wurtzite AlN containing 16.7 at.% scandium relative to total cations, (0001) film at +3% biaxial strain, one quasi-random Al40Sc8N48 cell, uniform polarization reversal through the layered hexagonal structure
functional: r²SCAN
remark: not checked against measurements
ferroelectric switching barrier: 143.9 meV per formula unit
relative energy of the reversed state (initial state = 0, dopants not redistributed): 0.6 meV per formula unit

gas-phase reaction ZrMe → Zr + Me
functional: a collision-limit estimate on PBE0-D3(BJ)
remark: not checked against measurements; a ground state's spin is unsure; spin-orbit coupling is treated only roughly
log10 of the upper-bound first-order rate constant (s⁻¹) in the high-pressure limit at 200 °C: -13.3
log10 of the upper-bound first-order rate constant (s⁻¹) in the high-pressure limit at 300 °C: -8.2
log10 of the upper-bound first-order rate constant (s⁻¹) in the high-pressure limit at 400 °C: -4.7

bare W(110) slab, MoF6 adsorbed, 1.13 nm² cell, gas at 10 Pa
functional: transition-state theory on r2SCAN+rVV10
log10 θ_mol,eq (fractional, non-reactive) at 250 °C: 0.0

antipolar orthorhombic (Pbca) HfO₂ doped with 6.25 cat.% Si, stress-free, one quasi-random Hf30Si2O64 cell
functional: r2SCAN+rVV10
remark: not checked against measurements
shortest axis of the pseudocubic unit cell: 4.974 angstrom
median of the three pseudocubic lattice parameters: 5.043 angstrom
maximum pseudocubic lattice parameter: 5.180 angstrom

amorphous In-Ga-Zn oxide (In:Ga:Zn = 2:1:1), In atom (neighbours O at 2.04, 2.08, 2.10 and 2.34 Å; H at 1.88 Å; nearest metal Ga at 3.14 Å; 1.88 Å from the defect) at an O vacancy holding two H (charge +2; as one H on metal and a hydroxyl; the missing O was bonded to 4 In; nearest metals In at 2.0 Å, In at 2.3 Å, In at 2.4 Å, In at 2.7 Å and In at 3.6 Å)
functional: HSE06 ΔSCF on r2SCAN geometries
remark: not checked against measurements; a learned potential made the glass; without the cell's charged background, about 0.2 eV higher per unit of positive charge
indium 3d core-level binding energy minus its mean value in the film without defects: 0.17 eV

N_Al in CuAl₂(001) (θ phase, Al termination, depth 4.7 Å), N relaxes off the site
functional: rev-vdW-DF2
remark: metastable, as a structure with a displaced host atom lies lower
N height above the topmost atoms of the clean surface: -6.10 angstrom
off-site displacement of N: 1.70 angstrom
shortest d(N–Al): 1.89 angstrom
QTAIM charge of N: -2.35 e
largest shift in a host atom's position: 0.81 angstrom

low-density non-crystalline InGaZnO₄ (mass density 5.53 g/cm³), H atom (neighbours In at 1.68 Å (which has 3 O); nearest O at 2.36 and 2.58 Å) at an O vacancy holding one H (charge 0; as H on metal; the missing O was bonded to 2 In and 1 Zn; nearest metals In at 1.9 Å, In at 2.3 Å, Zn at 2.4 Å, In at 3.2 Å and Zn at 3.3 Å)
functional: HSE06 on r2SCAN geometries
remark: a learned potential made the glass; this form is never the stable one in HSE06
s-channel spin population in the atom's projector augmented-wave sphere: 0.016 electrons

gas-phase silylation reaction AlF₃ + SiHCl₃ → Al(SiCl₃)F₂ + HF
functional: PW6B95-D3(BJ)//ωB97X-D3(BJ)
remark: not checked against measurements
H(products) − H(reactants) at 298 K: 165.7 kJ mol⁻¹